bare Ru(0001) surface, reaction [C5H14NSi]* + TiBr4 → Br* + [C5H14NSi]TiBr3* at a full inhibitor layer of (dimethylamino)trimethylsilane (bound by SiMe3(NMe2) → SiC5H14N* + ½ H2; 1.9 per nm²), 1.57 nm² surface unit cell, gas-phase pressure of 10 Pa | transition-state theory on r2SCAN+rVV10 (remark: not checked against measurements; from a constrained structure, not a true saddle; the adsorbed precursor is ionized, so this holds only at about one per cell; the rate leaves out the wait in a deeper state, so may be far too fast; the top may be a constrained point on the way into the layer; with estimated vibrations) | log10 of the attempt frequency for reaction from the adsorbed state in s⁻¹ at 400 °C 12.8 | lg(k/s⁻¹) for the reaction starting from the adsorbed state, 400 °C 12.1
pristine TiN(100), reaction [C3H4F3S]* + Ru(EtCp)2 → EtCp* + [C3H4F3S]Ru(EtCp) (Ru(EtCp)2 = bis(ethylcyclopentadienyl)ruthenium) at a full inhibitor layer of CF3C2H4SH (bound by CF3C2H4SH → C3H4SF3* + ½ H2; 5.6 per nm²), less one molecule per cell,, surface cell area 1.78 nm² | rev-vdW-DF2//r2SCAN+rVV10 (remark: not checked against measurements; from a constrained structure, not a true saddle) | energy of the transition state with respect to the separated reactants 5.97 eV | reaction barrier from the adsorbed state 6.58 eV
amorphous Si3N4 surface with 4.3 NH2 nm⁻² and 4.3 NH nm⁻², reaction N-H* + Ru(EtCp)2 → N-Ru(EtCp)* + EtCpH (Ru(EtCp)2 = bis(ethylcyclopentadienyl)ruthenium) at a full inhibitor layer of 1,2-ethanedithiol (bound by ethanedithiol + NH2* → C2H5S2* + NH3; 3.4 per nm²), less one molecule per cell,, surface cell area 1.16 nm² | HSE06-D3(BJ)//r2SCAN+rVV10 (remark: not checked against measurements; a lower path may exist; an unconfirmed saddle; its edge-sharing tetrahedra may be unusually reactive; one patch of a glass that a learned potential made; the reference layer relaxed to a lower form; the slab has a lower form) | energy of the transition state with respect to the separated reactants 2.14 eV | reaction barrier from the adsorbed state 3.07 eV | inhibitor-induced shift in transition-state energy (inhibited minus uninhibited surface, each at its best site) 0.46 eV
bare Cu(111) surface, reaction [C3H7O]* + Ru(EtCp)2 → EtCp* + [C3H7O]Ru(EtCp) (Ru(EtCp)2 = bis(ethylcyclopentadienyl)ruthenium) at a full inhibitor layer of isopropanol (bound by iPrOH → C3H7O* + ½ H2; 3.4 per nm²), less one molecule per cell,, 1.48 nm² surface unit cell, gas-phase pressure of 10 Pa | transition-state theory on r2SCAN+rVV10 (remark: not checked against measurements; a lower path may exist; an inhibitor lifts off the surface, over an unknown barrier; from a constrained structure, not a true saddle; the true top may be higher; with estimated vibrations) | log10 of the attempt frequency for reaction from the adsorbed state in s⁻¹ at 250 °C 13.9 | lg(k/s⁻¹) for the reaction starting from the adsorbed state, 250 °C -17.1